First-principles data

formula & symmetry & case & measured & theory & remark & result \\
\hline
scheelite-type BaMoO$_{4}$ & I4$_{1}$/a, No. 88 & - & a = 5.56, c = 12.76 Å (scheelite), density = 4.975 g/cm³ (298 K) & r²SCAN & - & lattice parameter a 5.616 angstrom; c-axis lattice parameter 12.75 angstrom; crystallographic density D$_{x}$ 4.908 g/cm^3; mean NN distance 1.935 angstrom; mean separation ⟨d⟩ between barium and its 8 closest neighbors 2.769 angstrom \\
BeSnPAs & Cc & - & - & HSE & - & calculated energy band gap 1.39 eV \\
monoclinic Ti$_{2}$TaAl$_{3}$ & P2/m, No. 10 & - & - & EAM (force field) & doubtful: it relaxed to a cell whose proportions differ from the given one's by over 8%; without LO-TO splitting & highest Γ-point phonon frequency 269 1/cm \\
Ba2CdB2O6 & C2/m & +2% uniaxial strain along [010] & - & GGA-PBEsol & - & ΔE vs. the undeformed cell 2.600 meV atom⁻¹; applied uniaxial stress (σ > 0 for tension) 3.098 GPa \\
monoclinic Na$_{2}$In$_{2}$S$_{3}$Se & C2, No. 5 & - & - & GGA-PBEsol & - & direction-averaged hole mass m$_{h}$ (harmonic mean) 0.595 m_e; arithmetic mean of the Voigt and Reuss shear moduli 8.30 GPa; modulus of elasticity (Hill average) 22.61 GPa; Poisson's ratio ν$_{H}$ in the Hill approximation 0.361; isotropic aggregate V$_{P}$ 3.323 km s⁻¹ \\
tetragonal BaInGa$_{3}$ & I$\bar{4}$m2, No. 119 & - & - & GGA-PBEsol & without LO-TO splitting & highest Γ-point phonon frequency 209 1/cm \\
LiBSnO4 & I-4 & - & - & GGA-PBEsol & - & static dielectric constant ε$_{0}$ 7.6 \\
tetragonal CaZn$_{2}$AlSi & I$\bar{4}$m2, No. 119 & - & - & r²SCAN & - & ρ$_{0}$ × λ (∥ c) 128.0 10⁻¹⁶ Ω m² \\
orthorhombic KBa$_{2}$SbO$_{5}$ & Immm, No. 71 & - & - & GAM & doubtful & direction-averaged hole mass m$_{h}$ (harmonic mean) 1.978 m_e \\
monoclinic Cs$_{2}$PbZn$_{2}$O$_{4}$ & C2/m, No. 12 & - & - & GGA-PBEsol & - & one-third of the trace of the high-frequency dielectric tensor 4.908; long-wavelength refractive index n$_{∞}$ averaged over polarisation directions 2.216 \\
orthorhombic Au$_{2}$TiSe$_{3}$ & Imm2, No. 44 & - & - & MACE-MPA-0 (machine-learned potential) & without LO-TO splitting & highest Γ-point phonon frequency 270 1/cm \\
Al2MoNi & Cmmm & - & - & r²SCAN & - & lattice parameter a 3.918 angstrom; cell length b 3.915 angstrom; c-axis lattice parameter 6.993 angstrom; crystallographic density D$_{x}$ 6.458 g/cm^3; mean NN distance 2.540 angstrom; mean separation ⟨d⟩ between aluminum and its 14 closest neighbors 2.788 angstrom \\
NaAgBr2 & R-3m & - & - & r²SCAN+D4 & doubtful: it includes the strain energy of another functional's geometry & formation energy -1.24 eV/atom \\
monoclinic NaLiCdO$_{2}$ & C2/m, No. 12 & +1.5% (001) biaxial strain & - & r²SCAN+D3(BJ) & - & volume 12.7 Å³ per atom \\
W2CSi & Imm2 & - & - & r²SCAN & - & lattice parameter a 2.980 angstrom; cell length b 6.539 angstrom; c-axis lattice parameter 5.246 angstrom; crystallographic density D$_{x}$ 13.25 g/cm^3; mean NN distance 2.276 angstrom \\
P8SeS3 & Cm & - & - & PET-MAD-S 1.6+D3(BJ) (machine-learned potential) & - & arithmetic mean of the Voigt and Reuss shear moduli 27.49 GPa; modulus of elasticity (Hill average) 63.13 GPa; largest normal-mode wavenumber at the simulation cell's Brillouin-zone center 457.7 1/cm; formation energy referenced to the P21/m phases of P$_{2}$Se and P$_{2}$S 0.299 meV atom⁻¹; Poisson's ratio ν$_{H}$ in the Hill approximation 0.148 \\
Na2SeI4 & I4/mmm & - & - & AK13 & doubtful & electron effective mass m* 0.69 m_e \\
ScZr2MgN & P4/mmm & +1.6% biaxial strain in the (001) plane & - & r²SCAN & - & lattice strain Δd/d$_{0}$ of the (001) planes -0.964 % \\
cubic NbRuAs & F$\bar{4}$3m, No. 216 & - & - & r²SCAN & - & compression modulus 198 GPa \\
monoclinic Pd$_{2}$Cl$_{5}$F$_{3}$ & Cm, No. 8 & -2.4% (001) biaxial strain & - & CHGNet 0.3.0 (machine-learned potential) & - & ΔE vs. the undeformed cell 1.738 meV atom⁻¹; avg. in-plane stress (+ = tension) -0.301 GPa \\
Ba4Mg2PtAuSn4 & Imm2 & - & - & r²SCAN & without LO-TO splitting & highest Γ-point phonon frequency 274 1/cm \\
hexagonal Ir$_{2}$PbGe & P$\bar{6}$m2, No. 187 & - & - & GGA-PBEsol & - & calculated energy band gap 0.00 eV \\
SrLa2Se4 & Fd-3m & - & - & PET-OMAD-S (machine-learned potential) & - & formation energy -1.79 eV/atom \\
monoclinic HfZrS$_{2}$Te$_{2}$ & Cm, No. 8 & - & - & DFT-LDA & doubtful: it includes the strain energy of another functional's geometry & formation energy -1.25 eV/atom \\